DFT results

## Fr2AgInF6 (Fm-3m)
r2SCAN+SOC results
r²SCAN bandgap including SOC: 2.68 eV